DFT (r2SCAN) run on orthorhombic ordered Sn₀.₅Ge₀.₅ [Fmmm, orthorhombic], +1.2% shear strain between [100] and [010] finished: DOS within ~0.2 eV of E_F = 0.344 states/eV per atom, average Fermi velocity = 9.557 10⁵ m/s, strain energy E_s = 0.210 meV/atom, shear stress = 0.308 GPa
DFT (r2SCAN) run on NbSiO4 [P2] finished: mean Nb-site bond distance (CN = 4) = 1.900 Å
DFT-PBEsol run on rhombohedral CdSiO₃ (cadmium metasilicate) [R32, rhombohedral], on the lattice of ZnSiO3 finished: direction-averaged hole mass m_h (harmonic mean) = 1.159 m_0
PET-OMat-S (machine-learned potential) run on rhombohedral Mn₂CoPdSb₂ [R3m, rhombohedral] (remark: without LO-TO splitting) finished: highest phonon wavenumber at q = 0 (without LO–TO splitting) = 231 cm⁻¹